Calculated properties

| compound | symmetry | case | functional | remark | density of states within about 0.2 eV of the Fermi level [states/eV per atom] |
|---|---|---|---|---|---|
| cubic NiSrBaSbO6 | F-43m | +2% isotropic strain within the (001) plane | BLYP | doubtful: the average over energy may be far from the value at the Fermi level itself, and can even change the other way | 0.232 |